{"compound": "La2ScTe2S2", "space_group": "I4/mmm", "system": "(100) face, 9.5-Å-thick slab", "method": "DFT (LDA)", "WF [eV]": 3.60}